Calculated properties

[LDA] ScCd2InO5 (scandium cadmium indium oxide) [P63/mmc, #194]: calculated band gap = 0.83 eV
[LDA] Ni3Sn2Bi2 intermetallic [C2/m, #12], under biaxial strain of +0.75% in the (001) plane: calculated band gap = 0.00 eV